DFT results

tetragonal Ti4Nb4Zn (space group I4/mmm), (100)-oriented surface, t_film = 18.7 Å / r2SCAN meta-GGA / N(E) within ~0.2 eV of EF: 1.208 states/eV per atom
tetragonal Ir4CoAl5 (space group P4/mmm), (110)-oriented surface, t_film = 8.4 Å / BEEF-vdW / N(E) within ~0.2 eV of EF: 0.467 states/eV per atom / spin polarization near the Fermi level: -11.09 %
ScTiCo2, (110)-cut slab, thickness ≈ 8 Å, Lu substituted for the outermost Sc / HSE06 hybrid DFT / N(E) within ~0.2 eV of EF: 0.358 states/eV per atom
tetragonal Ti3Bi (space group I4/mcm), (100)-oriented surface, t_film = 10.7 Å / HSE06 hybrid DFT / N(E) within ~0.2 eV of EF: 0.861 states/eV per atom
Au3InSbBi (space group P21/m), (001) surface, 8.8 Å film / rev-vdW-DF2 / N(E) within ~0.2 eV of EF: 0.397 states/eV per atom
orthorhombic Ba2ZnAl2 (space group Immm) / DFT (PBEsol) / N(E) within ~0.2 eV of EF: 0.875 states/eV per atom
orthorhombic Pd7SnP2 (space group Fmmm), (110)-oriented surface, t_film = 5.9 Å / AM05 / N(E) within ~0.2 eV of EF: 0.460 states/eV per atom
tetragonal MnFeHfSi2 (space group I-4m2), (100)-oriented surface, t_film = 3.7 Å / r2SCAN meta-GGA / N(E) within ~0.2 eV of EF: 0.845 states/eV per atom / spin polarization near the Fermi level: -40.68 % / maximum site-projected spin moment: 2.909 μB
hexagonal Hf3Cu4Si2 (space group P-62m), (10-10)-oriented surface, t_film = 21.6 Å / r2SCAN meta-GGA / N(E) within ~0.2 eV of EF: 0.410 states/eV per atom
hexagonal CaMg3Cu3 (space group P63/m), (0001)-oriented surface, t_film = 6.3 Å / r2SCAN+D3(BJ)-ATM / N(E) within ~0.2 eV of EF: 0.502 states/eV per atom
CoPt4Pd (space group P4/mmm), (110) surface, 7.7 Å film / WC / N(E) within ~0.2 eV of EF: 1.372 states/eV per atom / spin polarization near the Fermi level: -19.16 % / maximum site-projected spin moment: 2.099 μB
rhombohedral Sn4SbP2 (space group R-3m), (10-11)-oriented surface, t_film = 10.5 Å / DFT (PBEsol) / N(E) within ~0.2 eV of EF: 0.445 states/eV per atom
orthorhombic Ag2CuAl4 (space group Imm2), (110)-oriented surface, t_film = 11.3 Å / BEEF-vdW / N(E) within ~0.2 eV of EF: 0.328 states/eV per atom
tetragonal Sn5BiSb4 (space group I4/mmm) / BLYP / N(E) within ~0.2 eV of EF: 0.580 states/eV per atom
tetragonal MnCo2Ga3 (space group P4/mmm), (110)-oriented surface, t_film = 7.8 Å / HSE06 hybrid DFT / N(E) within ~0.2 eV of EF: 0.220 states/eV per atom / spin polarization near the Fermi level: 1.22 % / maximum site-projected spin moment: 4.019 μB
orthorhombic TiCoGeSi (space group Pmn21), (100)-oriented surface, t_film = 3.8 Å / r2SCAN+rVV10 / N(E) within ~0.2 eV of EF: 1.050 states/eV per atom
tetragonal Ir5Pt (space group P4/mmm), (101)-oriented surface, t_film = 10.6 Å / MS-PBEl / N(E) within ~0.2 eV of EF: 1.079 states/eV per atom
cubic MgSc2Ir (space group Fm-3m), (110)-oriented surface, t_film = 7.0 Å / DFT (PBEsol) / N(E) within ~0.2 eV of EF: 1.007 states/eV per atom
tetragonal U2Rh2In (space group P4/mbm) / r2SCAN meta-GGA / N(E) within ~0.2 eV of EF: 1.172 states/eV per atom / spin polarization near the Fermi level: 51.50 % / maximum site-projected spin moment: 2.009 μB
orthorhombic V5Ni (space group Cmmm) / v2-sregTM / N(E) within ~0.2 eV of EF: 1.143 states/eV per atom
orthorhombic V2MoSi (space group Ama2) / r2SCAN+D3(BJ) / N(E) within ~0.2 eV of EF: 0.699 states/eV per atom
Ru2CoAl3 (space group P4/mmm) / DFT (PBEsol) / N(E) within ~0.2 eV of EF: 0.663 states/eV per atom / Hill shear modulus: 116.2 GPa / Young's modulus E in the Hill approximation: 294.1 GPa / elastic stiffness constant C11: 325.8 GPa / elastic stiffness constant C12: 145.9 GPa / elastic stiffness constant C13: 148.9 GPa
tetragonal Ti2Fe (space group I4/mmm), (110)-oriented surface, t_film = 8.3 Å / rMS-RPBEl / N(E) within ~0.2 eV of EF: 0.817 states/eV per atom
monoclinic Zr2IrP (space group P21/m), (001)-oriented surface, t_film = 21.2 Å / r2SCAN meta-GGA / N(E) within ~0.2 eV of EF: 0.611 states/eV per atom
tetragonal Nb2PdSi2 (space group P4/mbm), (100)-oriented surface, t_film = 19.1 Å / DFT (PBEsol) / N(E) within ~0.2 eV of EF: 0.703 states/eV per atom
orthorhombic LaNiAu2 (space group Cmcm), (001)-oriented surface, t_film = 3.7 Å / r2SCAN meta-GGA / N(E) within ~0.2 eV of EF: 0.633 states/eV per atom
RhPt2Ga2 (space group P-3m1), (11-20) surface, 8.2 Å film / r2SCAN+SOC / N(E) within ~0.2 eV of EF: 0.474 states/eV per atom
tetragonal HfTaSi (space group P4/nmm), (100)-oriented surface, t_film = 11.3 Å / HISS / N(E) within ~0.2 eV of EF: 0.434 states/eV per atom
MgCe2Cu2 (space group P4/mbm) / LDA (VWN) / N(E) within ~0.2 eV of EF: 2.179 states/eV per atom / spin polarization near the Fermi level: 12.44 % / maximum site-projected spin moment: 0.148 μB
tetragonal Ti4Ru5Sn (space group P4/mmm) / r2SCAN meta-GGA / N(E) within ~0.2 eV of EF: 0.182 states/eV per atom
tetragonal Nb8Au (space group I4/mmm), (110)-oriented surface, t_film = 20.5 Å / DFT (PBEsol) / N(E) within ~0.2 eV of EF: 1.018 states/eV per atom
hexagonal BaCu2In (space group P63/mmc) / r2SCAN meta-GGA / N(E) within ~0.2 eV of EF: 0.563 states/eV per atom